the reaction HCOOH* → COOH* + H* on Ir(111) precovered with 1.9 (MeCp) per nm², 1.61 nm² cell / RPBE//rev-vdW-DF2 (remark: not checked against measurements) / reaction energy (each species adsorbed separately) -0.62 eV
O interstitial in low-density amorphous InGaZnO4 (5.53 g/cm³), at a site where it rests at charge 0 as a peroxide ion, with O bonded to Zn at 2.06 Å, Ga at 2.28 Å, In at 2.38 Å, and O bonded to Zn at 2.01 Å, In at 2.19 Å / HSE06 (remark: a learned potential made the glass; not checked against measurements, and a related check on crystals missed; a single hole may be bound too weakly; one site in one model) / transition level below conduction band (0/-1) 0.82 eV / transition level below conduction band (-1/-2) 0.92 eV / transition level above valence band (0/-1) 1.85 eV / transition level above valence band (-1/-2) 1.75 eV